Computed values

* tetragonal AgIn2Ga2 (space group P4/mbm): r2SCAN mean Bader charge (Ag) -0.29 e, mean Bader charge (In) 0.25 e, mean Bader charge (Ga) -0.10 e
* Mg3HfPt4 (space group Pmma): r2SCAN mean Bader charge (Mg) 1.62 e, mean Bader charge (Hf) 1.85 e, mean Bader charge (Pt) -1.68 e
* cubic Y6MgS8 (space group Fm-3m): r2SCAN mean Bader charge (Y) 1.84 e, mean Bader charge (Mg) 1.71 e, mean Bader charge (S) -1.59 e
* Pd5PtSe12 (space group C2/m): r2SCAN+rVV10 mean Bader charge (Pd) 0.30 e, mean Bader charge (Pt) 0.16 e, mean Bader charge (Se) -0.14 e
* orthorhombic ordered Hf1.5Zr1.5Sn (space group Pmmm): r2SCAN mean Bader charge (Hf) 0.45 e, mean Bader charge (Zr) 0.63 e, mean Bader charge (Sn) -1.62 e
* orthorhombic La4Cu3Zn (space group Pmm2): r2SCAN mean Bader charge (La) 1.06 e, mean Bader charge (Cu) -1.09 e, mean Bader charge (Zn) -0.98 e
* monoclinic Ce2Te4O11 (space group C2/c): r2SCAN+U mean Bader charge (Ce) 2.26 e, mean Bader charge (Te) 2.34 e, mean Bader charge (O) -1.26 e
* orthorhombic MgGaON (space group Pca21): r2SCAN mean Bader charge (Mg) 1.72 e, mean Bader charge (Ga) 1.68 e, mean Bader charge (O) -1.62 e, mean Bader charge (N) -1.79 e